[r2SCAN+rVV10] Si(100) slab with F surface coverage of 3.4 atoms per square nanometre, built from the bare p(2×2) surface with buckled dimers, removal of one surface atom as SiF2(g), 1.18 nm² cell (remark: not checked against measurements; an upper bound): removal energy at the easiest site found, with any ligands taken from the surface = 4.81 eV